We ran r2SCAN on Al$_{4}$CdAs$_{4}$Se (11-20) [R3m] (6.1 Å thick) and found that its ionization energy is 5.56 eV.
When TiRbSe$_{2}$ (001) [C2/c] (8.3 Å thick) is calculated with r2SCAN+rVV10, the ionization energy is 4.34 eV.
We ran HISS on Al$_{3}$GaP$_{2}$As$_{2}$ (11-20) [P3m1] (7.9 Å thick) and found that its ionization energy is 6.26 eV.
When Al$_{4}$GaP$_{2}$As$_{3}$ (100) [I-4m2] (5.9 Å thick) is calculated with r2SCAN+rVV10, the ionization energy is 5.67 eV.
When trigonal ScTlGeBr6(11-20) [No. 149] (14.0 Å film) is calculated with HISS+SOC, the ionization energy is 7.29 eV.
We ran r2SCAN on CdNaAs (010) [Pnma] (8.9 Å thick) and found that its ionization energy is 4.01 eV.
When RbCl$_{2}$F (110) [P4/mmm] (14.0 Å thick) is calculated with HSE06, the ionization energy is 7.26 eV.
We ran BEEF-vdW on the (10-10) surface of ZnSnF6 [R-3] (6.0 Å film) and found that its ionization energy is 9.02 eV.
We ran r2SCAN on a slab cut parallel to the (001) plane of BiAuTe (thickness: approx. 10 Å, indexing: ordered cell, substitution: In for outermost Bi) and found that its ionization energy is 4.95 eV.
When CuSr$_{2}$Ge$_{2}$O$_{7}$ (100) [P-42$_{1}$m] (4.1 Å thick) is calculated with PBEsol, the ionization energy is 4.94 eV.
When BaSrCdPBi (110) [Cmc2$_{1}$] (13.3 Å thick) is calculated with r2SCAN, the ionization energy is 2.75 eV.
When the (100) surface of CaMnOS [Cmc21] (5.6 Å film) is calculated with HSE06 (remark: not the ground state), the ionization energy is 4.61 eV.
We ran r2SCAN+D4 on a sheet of LiZnCl3 [C2/m] (2 layers) and found that its ionization energy is 8.17 eV.
We ran LDA on Zn$_{2}$HgCd$_{2}$S$_{5}$ (010) [Cm] (7.9 Å thick) and found that its ionization energy is 6.00 eV.
We ran r2SCAN on monoclinic MnCoLa$_{2}$O$_{6}$ (010) (8.1 Å thick) and found that its ionization energy is 4.84 eV.
When AlGaS$_{3}$ (010) [Pnma] (3.6 Å thick) is calculated with HSE06, the ionization energy is 7.30 eV.